Computed values

With rev-vdW-DF2, we obtain for Ac2SiBr2 (space group P-3m1) a conduction-band effective mass of 0.29 m_0.
With r²SCAN, we obtain for neutral Ir_i in Sc2Ir5P2 (space group P4/mmm) (vs. pure elements, 36 atoms/cell) (remark: doubtful) a defect formation energy of 4.13 eV.
Calculations on MoW2Ge3Si3 (space group Amm2) with PBEsol yield a density of states within about 0.4 eV of the Fermi energy of 0.193 states/eV per atom and a ΔH_mix relative to WGeSi (Fmm2) and MoGeSi (Fmm2) of -1.525 meV per atom.
Calculations on Fe2Ru3CoAl6 (space group Amm2) with r²SCAN yield an E_f of -0.53 eV atom⁻¹.
With HISS, we obtain for a neutral C vacancy in Ta3GaC2 (space group P63/mmc) (48-atom cell) a density of states within about 0.4 eV of the Fermi energy of 0.208 states/eV per atom.
Calculations on ScCu2Ga3 (space group P6/mmm) with r²SCAN yield a volume of 15.3 Å³ per atom.
Calculations on Ba4GeBr4 (space group C2/m) with r²SCAN yield a volume of 44.1 Å³ per atom.
With SevenNet-0+D3(BJ) (machine-learned potential), we obtain for Te4O6ClF3 (space group P1) a volume of 14.7 Å³ per atom.